First-principles data

indium gallium oxide (amorphous, 1 In per 1 Ga), Ga atom (bonded to 5 O; 2.91 Å from the defect) at interstitial H (charge -1; as a hydroxyl; nearest metals Ga at 2.5 Å, In at 2.5 Å, In at 2.7 Å, In at 2.7 Å and In at 2.8 Å) by r2SCAN (remark: such values missed their lab check; a learned potential made the glass; it may ionize in a larger cell; metals trap two of the electrons, and in HSE06 such forms are almost never as stable as charge +1; includes a lasting rearrangement of the glass) -> quadrupole coupling C_Q of ⁷¹Ga -15.9 MHz, field-gradient asymmetry η 0.58
gallium zinc oxide (amorphous, 1 Ga per 1 Zn), Ga atom (bonded to 4 O; 2.86 Å from the defect) at an O vacancy with one H 2.5 Å away (charge -1; as H on metal; the missing O was bonded to 1 Ga and 2 Zn; the metals nearest to the vacant site are Ga at 1.6 Å, Zn at 1.7 Å, Zn at 2.2 Å, Ga at 2.9 Å and Ga at 3.3 Å) by r2SCAN (remark: such values missed their lab check; a learned potential made the glass; metals trap two of the electrons; the sign means little, as η is near 1) -> quadrupole coupling C_Q of ⁷¹Ga 22.1 MHz, field-gradient asymmetry η 0.90